Computed values

the reaction NH3* → NH2* + H* on Ru(0001) precovered with 3.1 Me-amd per nm², 1.59 nm² cell, Me-amd: N,N'-dimethylacetamidinate
functional: harmonic transition-state theory on rev-vdW-DF2
remark: this method missed its lab check on clean surfaces' barriers
200 °C forward rate constant, log10(k/s⁻¹): 2.7
300 °C forward rate constant, log10(k/s⁻¹): 4.6
400 °C forward rate constant, log10(k/s⁻¹): 5.9
log10 of the reverse rate coefficient in s⁻¹ per surface site at 300 °C, for unit coverages of the reacting species: -0.6
log10(reaction probability per collision from the gas) at 300 °C, site blocking by the layer ignored: -7.8

NH3* dissociation to NH2* + H* on CH2CHCH2/Ir(211) with 1.8 CH2CHCH2 species/nm², A = 1.09 nm²
functional: harmonic transition-state theory on rev-vdW-DF2
remark: this method missed its lab check on clean surfaces' barriers
200 °C forward rate constant, log10(k/s⁻¹): 5.0
300 °C forward rate constant, log10(k/s⁻¹): 6.3
400 °C forward rate constant, log10(k/s⁻¹): 7.3
log10 of the reverse rate coefficient in s⁻¹ per surface site at 300 °C, for unit coverages of the reacting species: -0.1

H2O* → OH* + H* step on the (211) facet of Rh precovered with 1.7 hfac per nm², 1.78 nm² cell, hfac: hexafluoroacetylacetonate
functional: harmonic transition-state theory on rev-vdW-DF2
remark: this method missed its lab check on clean surfaces' barriers; the layer rearranges into a lower form than its reference; the layer has a lower arrangement that the search missed; counts from the reactant's rearranged layer; the search may have missed a lower arrangement of the layer
200 °C forward rate constant, log10(k/s⁻¹): 3.5
300 °C forward rate constant, log10(k/s⁻¹): 5.2
400 °C forward rate constant, log10(k/s⁻¹): 6.4

the reaction BH3* → BH2* + H* on Mo(321) precovered with 10.8 F per nm², 1.11 nm² cell
functional: harmonic transition-state theory on r2SCAN+rVV10//rev-vdW-DF2
remark: the same calculation in rev-vdW-DF2 missed its lab check on clean surfaces' barriers; the layer rearranges into a higher form than its reference, and a lower one may exist
200 °C forward rate constant, log10(k/s⁻¹): 12.1
300 °C forward rate constant, log10(k/s⁻¹): 12.3
400 °C forward rate constant, log10(k/s⁻¹): 12.4